{"compound": "Pt2TiO6", "space_group": "Pnnm", "method": "r2SCAN+U", "κ_L along a at 300 K (BTE, r2SCAN+U) [W/m-K]": 13.95, "r2SCAN+U phonon thermal conductivity in the b direction at 300 K from the Boltzmann transport equation [W/m-K]": 17.01, "c-axis lattice thermal conductivity at 300 K from the Boltzmann transport equation with r2SCAN+U [W/m-K]": 41.25, "maximum directional κ_L at 300 K from the r2SCAN+U phonon Boltzmann transport equation [W/m-K]": 41.25, "Λ_50 (r2SCAN+U phonon BTE, 300 K) [nm]": 72.2, "average κ_L at 300 K without isotope scattering (r2SCAN+U, phonon BTE) [W/m-K]": 24.24}
{"compound": "MoSe2(10-14) slab", "space_group": "P-6m2, No. 187", "method": "r2SCAN+rVV10", "remark": "may be polar", "surface energy per unit area [J m-2]": 1.18}
{"compound": "K4ZnBi2", "space_group": "R-3m, No. 166", "system": "temperature: 300", "method": "Boltzmann equation in r2SCAN+rVV10", "BTE-calculated mean phonon thermal conductivity κ_ph at 300 K using the r²SCAN functional [W/m-K]": 0.81, "minimum over directions of the lattice thermal conductivity κ_l at 300 K from r2SCAN Boltzmann transport [W/m-K]": 0.78, "κ_L anisotropy (max/min) at 300 K from the r²SCAN phonon BTE": 1.07, "average phonon linewidth-to-frequency ratio at 300 K from the Boltzmann transport equation with r2SCAN [%]": 4.42, "off-diagonal fraction κ_OD/κ_L at 300 K (BTE, r2SCAN) [%]": 10.34}
{"compound": "CoGe2", "space_group": "Cmce, No. 64", "method": "r²SCAN", "λ × mean-squared phonon energy from r2SCAN (SOC correction included, if any) [meV²]": 112, "Allen-Dynes logarithmic average frequency ω_ln (r2SCAN, any SOC correction included) [meV]": 19.5}
{"compound": "Y2Sc2Te2Se3S2", "space_group": "P-1, No. 2", "system": "temperature: 600, bands: hse06, carriers: holes, doping: 19", "method": "AMSET without the carriers' screening of phonons (r2SCAN's bands fitted to HSE06's, with spin-orbit coupling)", "AMSET-predicted Seebeck coefficient α at n_h = 10¹⁹ cm⁻³ and T = 600 K [uV/K]": 349}
{"compound": "MgZnO2", "space_group": "Pna21, No. 33", "method": "HSE", "calculated E_g [eV]": 3.87, "measured": "Mg0.5Zn0.5O (alloy): band gap = 4.5 eV (film, metastable solid solution)"}
{"compound": "Co17Al15", "space_group": "Fm-3m, No. 225", "system": "gap: HSE06, wavelength: 248, period: 100, width: 30, height: 180", "method": "Meep, on r2SCAN", "wire-grid polarisation extinction ratio for 248 nm light [dB]": 55.0, "WGP transmittance at 248 nm [%]": 33}
{"compound": "ZnO", "space_group": "F-43m, No. 216", "system": "temperature: 300", "method": "HSE", "c-axis κ_l at T = 300 K obtained by solving the BTE at the HSE06 level [W/m-K]": 59.64, "measured": "ZnO (P63mc): thermal conductivity = 54 W/(m K) (single crystal, along c, 300 K)"}
{"compound": "Mg3N2", "space_group": "Pbcn, No. 60", "method": "r²SCAN", "net spin moment [μ_B/atom]": 0.00}
{"compound": "PtSnSe(11-23) slab", "space_group": "R3, No. 146", "method": "r2SCAN+rVV10", "remark": "may be polar", "surface energy per unit area [J m-2]": 1.30}
{"compound": "YTiOsO6", "space_group": "P312, No. 149", "method": "HSE", "calculated direct band gap [eV]": 2.75, "calculated E_g (with SOC) [eV]": 2.46, "mass per unit volume [g/cc]": 6.40, "decomposition energy ΔE_d (compound minus competing phases) [meV atom⁻¹]": 3}
{"compound": "HfZr3O6S2", "space_group": "Pcca, No. 54", "method": "HSE", "calculated direct band gap [eV]": 2.01}
{"compound": "RbCoMnO4", "space_group": "P21/m, No. 11", "method": "r2SCAN+U", "mass per unit volume [g/cc]": 4.73, "decomposition energy ΔE_d (compound minus competing phases) [meV atom⁻¹]": -62}
{"compound": "Sr5Pd4S", "space_group": "P-4m2, No. 115", "method": "r²SCAN", "V/N [Å3/atom]": 27.6}
{"compound": "Tm5Pb2Ge2(100) slab", "space_group": "Cmce, No. 64", "method": "r²SCAN", "workfunction [eV]": 4.85}
{"compound": "Pb2HfTiO6", "space_group": "R3m", "system": "(01-12) surface", "method": "r²SCAN", "remark": "perhaps lowered by a distortion", "surface energy per unit area [J m-2]": 0.97}